First-principles data

Task: estimate the VASP (PBEsol, Makov-Payne) result for HfO₂ with an O vacancy on a threefold site next to Sn and Nb (Δμ(O) = −2 eV) (remark: Fermi level 2 eV below the conduction edge).
Answer: formation energy 2.76 eV